Calculated properties

* amorphous InGaZnO₄ with a low mass density of 5.24 g cm⁻³, O atom (bonded to 1 Ga and 3 Zn; 3.78 Å from the defect) at interstitial H (charge +1; as a hydroxyl; nearest metals Zn at 2.5 Å, Zn at 2.6 Å, Zn at 2.6 Å, In at 2.7 Å and In at 3.2 Å): HSE06 on r2SCAN geometries (remark: such values missed their lab check; a learned potential made the glass; includes a lasting rearrangement of the glass) quadrupole coupling C_Q of ¹⁷O 2.94 MHz
* indium zinc oxide (amorphous, 1 In per 3 Zn), O atom (bonded to 1 In and 3 Zn; 2.72 Å from the defect) at an O vacancy holding one H (charge +1; as H on metal; the missing O was bonded to 2 In and 2 Zn; nearest metals In at 2.1 Å, Zn at 2.2 Å, In at 2.5 Å, Zn at 2.7 Å and Zn at 2.7 Å): r2SCAN (remark: such values missed their lab check; a learned potential made the glass) quadrupole coupling C_Q of ¹⁷O 3.01 MHz, field-gradient asymmetry η 0.09
* amorphous In-Ga-Zn oxide (In:Ga:Zn = 1:3:6), O atom (bonded to 1 Ga and 2 Zn; 2.95 Å from the defect) at interstitial H (charge -1; as H on metal; nearest metals Zn at 1.6 Å, Zn at 1.6 Å, In at 2.7 Å, Zn at 3.1 Å and Zn at 3.2 Å): r2SCAN (remark: such values missed their lab check; a learned potential made the glass; usually not the lowest form at this charge; includes a lasting rearrangement of the glass) quadrupole coupling C_Q of ¹⁷O 5.28 MHz, field-gradient asymmetry η 0.05
* amorphous In-Ga-Zn oxide (In:Ga:Zn = 3:1:2), O atom (bonded to 2 In and 1 Ga; 3.79 Å from the defect) at an O vacancy holding two H (charge 0; as two H on metals; the missing O was bonded to 2 In and 1 Ga; nearest metals Ga at 1.8 Å, In at 2.1 Å, In at 2.4 Å, Ga at 3.4 Å and Zn at 3.5 Å): HSE06 on r2SCAN geometries (remark: such values missed their lab check; a learned potential made the glass; the sign means little, as η is near 1) quadrupole coupling C_Q of ¹⁷O -5.47 MHz
* amorphous In-Ga-Zn oxide (In:Ga:Zn = 4:1:1), O atom (bonded to 2 In, 1 Ga and 1 Zn; 3.04 Å from the defect) at an O vacancy holding two H (charge +2; as one H on metal and a hydroxyl; the missing O was bonded to 2 In, 1 Ga and 1 Zn; nearest metals In at 1.6 Å, Ga at 2.4 Å, In at 2.5 Å, Zn at 2.8 Å and In at 3.7 Å): LAK on r2SCAN geometries (remark: such values missed their lab check; a learned potential made the glass; the sign means little, as η is near 1) quadrupole coupling C_Q of ¹⁷O -1.89 MHz
* a-In–Ga–Zn–O with cation ratio In:Ga:Zn = 1:1:4, O atom (bonded to 1 Ga and 2 Zn; 2.87 Å from the defect) at interstitial H (charge -1; as H on metal; nearest metals Ga at 1.5 Å, Ga at 2.3 Å, Zn at 2.5 Å, Zn at 3.0 Å and Ga at 3.1 Å): LAK on r2SCAN geometries (remark: such values missed their lab check; a learned potential made the glass; usually not the lowest form at this charge) quadrupole coupling C_Q of ¹⁷O 3.44 MHz
* amorphous In-Ga-Zn oxide (In:Ga:Zn = 5:1:3), O atom (neighbours Zn at 1.98 Å (which has 4 O), In at 2.15 Å (6 O), In at 2.20 Å (6 O); 2.67 Å from the defect) at interstitial H (charge -1; as H on metal; nearest metals Zn at 1.7 Å, In at 1.8 Å, Zn at 2.6 Å, Zn at 3.1 Å and Ga at 3.2 Å): LAK on r2SCAN geometries (remark: such values missed their lab check; a learned potential made the glass; usually not the lowest form at this charge) quadrupole coupling C_Q of ¹⁷O 4.85 MHz, field-gradient asymmetry η 0.27
* amorphous In-Ga oxide (In:Ga = 1:1), O atom (bonded to 4 In; 3.32 Å from the defect) at interstitial H (charge +1; as a hydroxyl; nearest metals Ga at 2.5 Å, Ga at 2.7 Å, In at 2.7 Å, In at 2.7 Å and Ga at 2.8 Å): HSE06 on r2SCAN geometries (remark: such values missed their lab check; a learned potential made the glass) quadrupole coupling C_Q of ¹⁷O 1.83 MHz
* amorphous In₂O₃, O atom (bonded to 4 In; 2.87 Å from the defect) at an O vacancy holding one H (charge +1; as H on metal; the missing O was bonded to 3 In; nearest metals In at 1.6 Å, In at 2.2 Å, In at 2.4 Å, In at 3.1 Å and In at 3.8 Å): LAK on r2SCAN geometries (remark: such values missed their lab check; a learned potential made the glass; includes a lasting rearrangement of the glass) quadrupole coupling C_Q of ¹⁷O 0.94 MHz
* a-In–Ga–Zn–O with cation ratio In:Ga:Zn = 1:2:1, O atom (bonded to 1 In and 2 Ga; 3.84 Å from the defect) at interstitial H (charge +1; as a hydroxyl; nearest metals In at 2.5 Å, Ga at 2.5 Å, In at 2.6 Å, Ga at 3.0 Å and Ga at 3.0 Å): r2SCAN (remark: such values missed their lab check; a learned potential made the glass; includes a lasting rearrangement of the glass) quadrupole coupling C_Q of ¹⁷O 4.71 MHz, field-gradient asymmetry η 0.63
* amorphous Ga2O3, O atom (bonded to 3 Ga; 2.65 Å from the defect) (the lower in coupling of 2 such) at interstitial H (charge -1; as H on metal; nearest metals Ga at 1.6 Å, Ga at 2.8 Å, Ga at 2.9 Å, Ga at 3.0 Å and Ga at 3.2 Å): LAK on r2SCAN geometries (remark: such values missed their lab check; a learned potential made the glass; usually not the lowest form at this charge; the sign means little, as η is near 1) quadrupole coupling C_Q of ¹⁷O 4.71 MHz
* a-In–Ga–Zn–O with cation ratio In:Ga:Zn = 3:2:1, O atom (bonded to 1 In, 1 Ga and 1 Zn; 2.84 Å from the defect) at an O vacancy holding two H (charge 0; as two H on metals; the missing O was bonded to 2 In and 1 Zn; nearest metals In at 2.0 Å, Zn at 2.3 Å, In at 2.4 Å, Ga at 2.8 Å and Ga at 3.4 Å): r2SCAN (remark: such values missed their lab check; a learned potential made the glass) quadrupole coupling C_Q of ¹⁷O 4.32 MHz, field-gradient asymmetry η 0.56
* a-In–Ga–Zn–O with cation ratio In:Ga:Zn = 3:1:1, O atom (bonded to 3 In and 1 Zn; 3.63 Å from the defect) at interstitial H (charge -1; as a hydroxyl; nearest metals In at 2.5 Å, Zn at 2.7 Å, In at 2.7 Å, In at 2.8 Å and Zn at 3.1 Å): LAK on r2SCAN geometries (remark: such values missed their lab check; a learned potential made the glass; it may ionize in a larger cell; metals trap two of the electrons, and in HSE06 such forms are almost never as stable as charge +1) quadrupole coupling C_Q of ¹⁷O 1.83 MHz
* a-In–Ga–Zn–O with cation ratio In:Ga:Zn = 2:1:1, O atom (bonded to 2 In and 1 Ga; 2.76 Å from the defect) at interstitial H (charge -1; as H on metal; nearest metals Zn at 1.7 Å, In at 2.0 Å, Ga at 2.7 Å, In at 3.2 Å and In at 3.3 Å): LAK on r2SCAN geometries (remark: such values missed their lab check; a learned potential made the glass; usually not the lowest form at this charge) quadrupole coupling C_Q of ¹⁷O 4.51 MHz
* a-In–Ga–Zn–O with cation ratio In:Ga:Zn = 1:1:2, O atom (bonded to 2 In and 1 Ga; 2.74 Å from the defect) at interstitial H (charge -1; as a hydroxyl; nearest metals Zn at 2.6 Å, Zn at 2.6 Å, Ga at 2.6 Å, Ga at 2.6 Å and In at 2.9 Å): r2SCAN (remark: such values missed their lab check; a learned potential made the glass; metals trap two of the electrons, and in HSE06 such forms are almost never as stable as charge +1; includes a lasting rearrangement of the glass) quadrupole coupling C_Q of ¹⁷O 3.57 MHz, field-gradient asymmetry η 0.83
* indium zinc oxide (amorphous, 1 In per 5 Zn), O atom (bonded to 4 Zn; 3.34 Å from the defect) at interstitial H (charge -1; as H on metal; nearest metals Zn at 1.6 Å, Zn at 1.7 Å, Zn at 2.7 Å, Zn at 2.8 Å and In at 2.8 Å): r2SCAN (remark: such values missed their lab check; a learned potential made the glass; usually not the lowest form at this charge) quadrupole coupling C_Q of ¹⁷O 3.12 MHz, field-gradient asymmetry η 0.58
* amorphous In-Zn oxide (In:Zn = 2:1), O atom (bonded to 3 In and 1 Zn at 1.95 to 2.55 Å), defect-free, quenched sample 2: r2SCAN with semicore states (remark: such values missed their lab check; a learned potential made the glass) quadrupole coupling C_Q of ¹⁷O 2.50 MHz
* a-In–Ga–Zn–O with cation ratio In:Ga:Zn = 4:2:3, O atom (bonded to 1 In, 1 Ga and 2 Zn at 1.86 to 2.13 Å), pristine, quenched model 6: LAK on r2SCAN geometries (remark: such values missed their lab check; a learned potential made the glass; the sign means little, as η is near 1) quadrupole coupling C_Q of ¹⁷O 2.30 MHz
* a-In–Ga–Zn–O with cation ratio In:Ga:Zn = 1:4:1, O atom (bonded to 2 Ga and 2 Zn; 2.44 Å from the defect) at an O vacancy holding one H (charge -1; as H on metal; the missing O was bonded to 3 Ga; nearest metals Ga at 1.8 Å, Ga at 2.0 Å, Ga at 2.3 Å, In at 2.8 Å and Ga at 2.9 Å): LAK on r2SCAN geometries (remark: such values missed their lab check; a learned potential made the glass; metals trap two of the electrons, and in HSE06 such forms are almost never as stable as charge +1; includes a lasting rearrangement of the glass) quadrupole coupling C_Q of ¹⁷O -2.36 MHz
* amorphous In-Ga-Zn oxide (In:Ga:Zn = 2:1:3), O atom (bonded to 3 In and 1 Zn; 2.89 Å from the defect) at an O vacancy (charge +2; the missing O was bonded to 1 In, 1 Ga and 2 Zn; nearest metals Zn at 1.8 Å, In at 2.1 Å, Zn at 2.5 Å, Ga at 2.7 Å and Zn at 3.1 Å): LAK on r2SCAN geometries (remark: such values missed their lab check; a learned potential made the glass; includes a lasting rearrangement of the glass) quadrupole coupling C_Q of ¹⁷O -2.13 MHz
* a-In–Ga–Zn–O with cation ratio In:Ga:Zn = 1:3:2, O atom (bonded to 3 Ga at 1.84 to 1.91 Å), pristine, quenched model 2: HSE06 on r2SCAN geometries (remark: such values missed their lab check; a learned potential made the glass) quadrupole coupling C_Q of ¹⁷O 5.44 MHz
* gallium zinc oxide (amorphous, 1 Ga per 5 Zn), O atom (bonded to 1 Ga and 3 Zn; 3.86 Å from the defect) at an O vacancy holding two H (charge +2; as one H on metal and a hydroxyl; the missing O was bonded to 4 Zn; nearest metals Zn at 2.1 Å, Zn at 2.2 Å, Zn at 2.3 Å, Zn at 2.8 Å and Zn at 3.7 Å): HSE06 on r2SCAN geometries (remark: such values missed their lab check; a learned potential made the glass; the sign means little, as η is near 1) quadrupole coupling C_Q of ¹⁷O -2.60 MHz
* a-In–Ga–Zn–O with cation ratio In:Ga:Zn = 2:3:1, O atom (bonded to 1 In and 2 Ga; 2.84 Å from the defect) at an O vacancy holding one H (charge +1; as H on metal; the missing O was bonded to 2 In, 1 Ga and 1 Zn; nearest metals Ga at 1.8 Å, In at 2.1 Å, Zn at 2.5 Å, In at 2.5 Å and In at 3.6 Å): LAK on r2SCAN geometries (remark: such values missed their lab check; a learned potential made the glass) quadrupole coupling C_Q of ¹⁷O 4.55 MHz
* indium zinc oxide (amorphous, 1 In per 1 Zn), O atom (bonded to 3 In and 1 Zn at 1.93 to 2.19 Å), pristine, quenched model 4: LAK on r2SCAN geometries (remark: such values missed their lab check; a learned potential made the glass) quadrupole coupling C_Q of ¹⁷O -2.36 MHz
* indium gallium oxide (amorphous, 1 In per 2 Ga), O atom (bonded to 2 In and 2 Ga; 3.68 Å from the defect) at an O vacancy (charge +2; the missing O was bonded to 2 In and 1 Ga; nearest metals Ga at 2.1 Å, In at 2.4 Å, In at 2.7 Å, Ga at 3.0 Å and Ga at 3.4 Å): LAK on r2SCAN geometries (remark: such values missed their lab check; a learned potential made the glass) quadrupole coupling C_Q of ¹⁷O 2.50 MHz